Computed values

With PBEsol, we obtain for Al4PN2Sb in Pm an average volume per atom of 15 Å3/atom.
Calculations on Al3N7Sc4 in R3m with PBEsol (remark: without LO-TO splitting) yield a maximum zone-center phonon frequency (no LO-TO splitting) of 738 cm^-1.
With r²SCAN, we obtain for AgH6MgRh in F-43m (in the NaMgRhH6 lattice) (remark: without LO-TO splitting) a maximum zone-center phonon frequency (no LO-TO splitting) of 2009 cm^-1.
Calculations on BaFeO6S in P312 with PBEsol yield an average volume per atom of 12 Å3/atom.
With HSE06, we obtain for ordered Cd0.5Zn0.5GeBi2 in I-4 (-4.5% equibiaxial strain in (001)) a DOS within ~0.2 eV of E_F of 0.047 states/eV per atom, a strain energy E_s of 25.04 meV atom⁻¹ and a mean in-plane stress σ_∥ (positive = tensile) of -2.813 GPa.
With HSE12+SOC, we obtain for fluorite-type NiSi2 a DOS within ~0.2 eV of E_F of 0.217 states/eV per atom and an average v_F of 7.941 10⁵ m/s.
Calculations on Au5Pt in Cmmm (-2.4% equibiaxial strain in (100)) with r²SCAN yield a maximum distance from Au to its first-shell neighbors of 2.953 angstrom and a relative change in the (100) interplanar spacing of 3.649 %.
With vdW-DF2, we obtain for Ba2LuO6P in Fm-3m a softest optical mode frequency at q = 0 (negative if unstable) of 134.1 cm^-1.
With r²SCAN, we obtain for BaPtZnGe2 in I-4m2 an average volume per atom of 22 Å3/atom.
With r²SCAN, we obtain for chalcopyrite CuSe2Tl a ρ of 6.878 g/cm^3, an average nearest-neighbor distance ⟨d_NN⟩ of 2.488 angstrom, a length of lattice vector a of 5.891 angstrom, a unit cell dimension c of 11.85 angstrom and a mean nearest-neighbour (NN) distance of thallium for a coordination number of 4 of 2.721 angstrom. As measured, it has a density of 7.11 g/cm³ (chalcopyrite, low-temperature form) and a = 5.844, c = 11.65 Å (chalcopyrite, L.T., 298 K).
With M05, we obtain for Be2HgSSe2 in Cmc21 a calculated direct gap E_g,dir of 3.974 eV.
Calculations on OSc2 in P63mc (in the Sc2N lattice) with PBEsol yield an ab-plane electron-phonon resistivity at 300 K of 112.1 μΩ·cm, a phonon-limited resistivity along the c axis at 300 K of 121.1 μΩ·cm, a λ_ep of 0.721 and a 300 K electron mean free path of 1.668 nm.
Calculations on Pb3Sn2S2Se3 in R3m (-1% biaxial strain in the (11-20) plane) with r2SCAN+rVV10 yield an average volume per atom of 27 Å3/atom.
Calculations on Al6Hf2Ti3Zr in C2/m with PBEsol yield a bulk modulus B of 117 GPa.
With r²SCAN, we obtain for orthorhombic BMo (+1.6% (001) biaxial strain, out-of-plane dimension fixed) a softest optical mode frequency at q = 0 (negative if unstable) of 177.0 cm^-1.
With HSE03, we obtain for GeMn2Rh in P4/mmm a DOS within ~0.2 eV of E_F of 0.476 states/eV per atom, a degree of spin polarisation around E_F of 9.08 % and a largest atomic spin magnetic moment of 4.227 μB.
With HSE06, we obtain for InLaSSe in Pm a softest optical mode frequency at q = 0 (negative if unstable) of 57.49 cm^-1.
Calculations on As3BiIn4 in Amm2 with r2SCAN+D3(BJ)+SOC yield a calculated bandgap of 0.0 eV.
With optB86b-vdW, we obtain for InGaPSb in Cm a calculated bandgap of 0.0 eV.
Calculations on ordered Rb0.5Na0.5NbO3 in Pm with r²SCAN (remark: doubtful: the cell's symmetry or starting geometry may have kept it from a lower structure) yield a harmonic mean of the directional hole effective masses of 1.539 m0.
With LDA, we obtain for AgPd5Te in P4/mmm a formation energy per atom of -0.2 eV/atom.
Calculations on ordered Zn0.25Cd0.75At2 in P-3m1 with HSE06+D3 yield a calculated bandgap of 2.2 eV.
With PBEsol, we obtain for CaHgF4 in P4/nmm (2 + 2 superlattice) an orientationally averaged electronic relative permittivity ε_r,∞ of 2.969, a directionally averaged lattice thermal conductivity κ_L at 300 K of 2.239 W/(m K), a κ_L (⊥ c, 300 K) of 2.489 W/(m K), a lattice thermal conductivity parallel to c (300 K) of 1.740 W/(m K), a lattice thermal conductivity (κ_xx + κ_yy + κ_zz)/3 at 300 K with one isotope per element of 2.241 W/(m K) and a polarization-averaged long-wavelength refractive index of 1.723.
Calculations on Cu2InGaO4 in C2/m with PET-OMAD-S (machine-learned potential) yield an average volume per atom of 12 Å3/atom.